Simulation summary

1. Cs2Na2SnSi11As10P2 (P1): r2SCAN ρ_calc 3.29 g/cm3, formation energy with respect to competing phases 50 meV per atom, cohesive energy of the solid 3.61 eV/atom
2. double perovskite Ba2MoO6Zn: HSE06 theoretical smallest direct band-gap energy Eg,dir 3.68 eV
3. ScTe4Zn2 (P-3m1): r2SCAN+rVV10 ΔHf -0.71 eV/atom
4. As3Zr (P21/m): r2SCAN+D4 ρ_calc 6.56 g/cm3, formation energy with respect to competing phases 35 meV per atom, density of states at the Fermi level 0.12 per eV per atom